Calculated properties

TiF4(ads) on Al3Ti(110) (Al-term., 3.6 CH3CH(CH2)CH3/nm² preadsorbed), surface cell area 1.4 nm² / rev-vdW-DF2 / nearest-neighbor distance from adsorbate Ti to surface Ti 2.62 Å / nearest-neighbour Ti_ads–Al_surf distance 2.83 Å / nearest-neighbour F_ads–Al_surf distance 1.85 Å / longest titanium-fluorine bond length in the adsorbate 2.00 Å